Computed values

one Mn atom on free-standing pristine monolayer h-BN by HSE06+rVV10 on r²SCAN+rVV10 geometries (remark: not checked against measurements; assumes that the spin changes freely) → barrier to pass through the sheet from where it lands 7.31 eV
single Mn atom on suspended single-layer 1H-WS2 with one V_S in the top face by r²SCAN+rVV10 (remark: not checked against measurements; assumes that the spin changes freely) → barrier to pass through the sheet from where it lands (from above) 5.47 eV, barrier to pass through the sheet from where it lands (from below) 3.46 eV
Na single atom + V_S(top) in free-standing 1T-PtS2 monolayer by r²SCAN+rVV10 (remark: not checked against measurements) → barrier to pass through the sheet from where it lands (from above) 3.39 eV, barrier to pass through the sheet from where it lands (from below) 3.29 eV
one Ca atom on substrate-free monolayer 1H-MoS2 with one vacant Mo site by r²SCAN+rVV10 (remark: not checked against measurements; a trap on the path costs more to leave; assumes that the spin changes freely; leaving the opening costs more) → barrier to pass through the sheet from where it lands 0.50 eV
h-BN monolayer, free-standing, with a 21.8° tilt grain boundary of 5- and 7-membered rings with like-atom B-B bonds, and one Hf atom by rev-vdW-DF2 on r²SCAN+rVV10 geometries (remark: not checked against measurements; an electronic state is unsure; from below, a trap on the path costs more to leave) → barrier to pass through the sheet from where it lands (from above) 2.82 eV, barrier to pass through the sheet from where it lands (from below) 2.42 eV
one Ir atom on free-standing pristine monolayer 1H-MoSe2 by r²SCAN+rVV10 (remark: not checked against measurements) → barrier to pass through the sheet from where it lands 1.09 eV, barrier to pass through the sheet from its deepest site 1.16 eV
single K adatom on a free-standing pristine GaS monolayer by rev-vdW-DF2 on r²SCAN+rVV10 geometries (remark: not checked against measurements) → barrier to pass through the sheet from where it lands 3.94 eV
single Pd atom on unsupported single-vacancy (SV) graphene, one C removed and the 3 vacancy-edge atoms exchanged for N by HSE06+rVV10 on r²SCAN+rVV10 geometries (remark: not checked against measurements) → barrier to pass through the sheet from where it lands 3.07 eV
Sn adatom on free-standing 1L 1H-MoS2 with one top-face S atom exchanged for O by RPBE on r²SCAN+rVV10 geometries (remark: not checked against measurements; assumes that the spin changes freely) → barrier to pass through the sheet from where it lands (from above) 5.97 eV, barrier to pass through the sheet from where it lands (from below) 6.00 eV
one W atom on free-standing monolayer 1H-MoS2 with two S vacancies, one in each face and as close as they can be by rev-vdW-DF2 on r²SCAN+rVV10 geometries (remark: not checked against measurements; leaving the opening costs more) → barrier to pass through the sheet from where it lands 2.83 eV
Na single atom + V_S(top) + V_S(bottom), nearest pair, in free-standing 1T-SnS2 monolayer by HSE06+rVV10 on r²SCAN+rVV10 geometries (remark: not checked against measurements) → barrier to pass through the sheet from where it lands 1.56 eV
single Hf atom on free-standing monolayer 1H-MoS2 with a V_MoS6 vacancy complex (one Mo and its six S neighbours missing) by HSE06+rVV10 on r²SCAN+rVV10 geometries (remark: not checked against measurements; may not be converged; the empty opening is metastable; leaving the opening costs more; this method shows no barrier at that structure) → barrier to pass through the sheet from where it lands -0.17 eV